First-principles data

compound & space group & case & functional & remark & result & experiment \\
\hline
ordered Ge0.75Si0.25 & C2/m, No. 12 & - & PBEsol & - & average volume per atom 22.0 Å^3/atom & - \\
Sc6InN7 & Immm, No. 71 & -3% uniaxial strain along [010] & PBE & - & longest In–X distance (X = first-shell neighbor) 2.371 Å; mean strain normal to the load axis 0.791 % & - \\
scheelite SrWO4 & I41/a & +3.6% uniaxial strain along [001] & PBEsol & - & mean strain normal to the load axis -0.807 % & - \\
TaTiSi2 & Cmmm & - & PBE & - & average volume per atom 15.4 Å^3/atom & - \\
Mg5ZnO6 & Cm, No. 8 & - & r2SCAN & - & electron band mass 0.35 m_0 & - \\
rock-salt CdS & Fm-3m, No. 225 & - & WC & doubtful: it includes the strain energy of another functional's geometry & energy relative to wurtzite 74.92 meV per atom & - \\
In2GaAlP4 & I-4 & +2% biaxial strain in the (100) plane & PBEsol & - & direction-averaged hole mass mh (harmonic mean) 0.205 m_0; strain energy Es 5.834 meV per atom; average in-plane stress (σxx + σyy)/2 (tensile > 0) 2.055 GPa & - \\
Sc2Sb2Se3Te3 & Cm, No. 8 & - & PBE+D3(BJ) & - & formation enthalpy -0.71 eV per atom & - \\
ScNbVMo & Pm, No. 6 & - & PBE & - & average volume per atom 17.1 Å^3/atom & - \\
NaSbO2 & P4mm, No. 99 & -1% biaxial strain in the (110) plane & GW (G0W0 from LDA) & - & calculated electronic band gap 2.08 eV & - \\
CdF2 & - & isolated sheet, +3.2% uniaxial strain along a shortest lattice vector & r2SCAN & - & electron affinity (EA) 4.53 eV & - \\
MnPdCoNi5 & Pmm2, No. 25 & - & PBEsol & - & mean density of states in a window of roughly ±0.2 eV centred on EF 1.371 states/eV per atom; spin polarization near the Fermi level -35.35 %; maximum site-projected spin moment 3.022 Bohr magnetons & - \\
Ge2BiSbTe5 & P3m1, No. 156 & - & LDA & - & electron band mass 0.11 m_0 & - \\
ordered InSe0.5S0.5 & P-6m2, No. 187 & - & rev-vdW-DF2 & - & lattice parameter a 3.972 Å; lattice constant c 16.62 Å; ρ_calc 4.981 g/cm³; average distance from each atom to its closest neighbor 2.606 Å & - \\
In8TeSSe6 & R3m & -3% biaxial strain in the (0001) plane, other dimensions held & r2SCAN+D3(BJ) & - & direction-averaged hole mass mh (harmonic mean) 0.270 m_0 & - \\
TaNbO5 & Cm & - & PBEsol & - & ρ_calc 6.068 g/cm³; average distance from each atom to its closest neighbor 1.878 Å & - \\
ordered W0.5Mo0.5O3 & P4cc, No. 103 & -2.4% biaxial strain in the (001) plane, other dimensions held & HSE06@PBE & - & calculated electronic band gap 2.62 eV & - \\
Al6Se7 & P21/m & - & PBEsol & - & average volume per atom 20.6 Å^3/atom & - \\
W2MoS4Se2 & P3m1, No. 156 & -1% uniaxial strain along [0001] & HSE06@PBE & - & calculated electronic band gap 1.11 eV & - \\
Ru2Pd2GeSi3 & Pm, No. 6 & - & PBEsol & - & calculated electronic band gap 0.00 eV & - \\
Fe7Co5Ni2 & P2/m, No. 10 & -1% biaxial strain in the (001) plane & PBEsol & - & lattice parameter a 6.308 Å; b 2.769 Å; lattice constant c 8.779 Å; ρ_calc 8.755 g/cm³; average distance from each atom to its closest neighbor 2.400 Å; shortest Co–neighbor distance in the first coordination shell 2.385 Å & - \\
BaCu3O4 & Cmmm, No. 65 & +1.2% shear strain between [100] and [001] & LDA & - & average distance from each atom to its closest neighbor 2.003 Å; shortest Cu–neighbor distance in the first coordination shell 1.887 Å; longest Cu–X distance (X = first-shell neighbor) 1.926 Å & - \\
ZnSn2PbO4 & I4mm, No. 107 & - & PBE & - & ρ_calc 6.556 g/cm³; average distance from each atom to its closest neighbor 2.182 Å; lattice parameter a 3.902 Å; lattice constant c 19.10 Å; mean distance between the lead site and the 2 closest atoms 2.388 Å & - \\
TiTaRu2 & Fm-3m & - & PBE & - & average volume per atom 15.3 Å^3/atom & - \\
TaNbB2 & Amm2 & +1.5% shear strain between [001] and [100] & PBEsol & - & average distance from each atom to its closest neighbor 2.124 Å; shortest Nb–neighbor distance in the first coordination shell 2.383 Å; longest Nb–X distance (X = first-shell neighbor) 2.557 Å & - \\
PdNiAg2 & Pmmm & -0.8% biaxial strain in the (010) plane & SevenNet-l3i5 (machine-learned potential) & - & average volume per atom 15.7 Å^3/atom & - \\
ordered Sc0.8In0.2N & R-3m, No. 166 & - & PET-MAD-S 1.6 (machine-learned potential) & - & stiffness matrix element C44 126.9 GPa & - \\
Y2Sc5GaN8 & P4/mmm & - & SevenNet-l3i5 (machine-learned potential) & without LO-TO splitting & top zone-centre optical mode 635 cm-1 & - \\
CoGaSn & I4mm, No. 107 & - & PBEsol & - & average volume per atom 16.8 Å^3/atom & - \\
K3TaNb2O9 & P4mm & +1.5% shear strain between [110] and [001] & PBEsol & doubtful: the cells may differ in a second way, such as a distortion that only some of them made, so their differences needn't come from the stated change & electron band mass 0.53 m_0 & - \\
cinnabar-type CdTe & P3221 & - & PBE0 & - & calculated electronic band gap 1.39 eV & CdTe (phase not stated): band gap = 1.5 eV (rounded value) \\
Ru3Rh2Al5 & P4/mmm & +2% biaxial strain in the (100) plane & PBEsol & doubtful: the k-mesh, or the interpolation on it, may be too coarse & N(EF) 0.564 states/eV per atom & - \\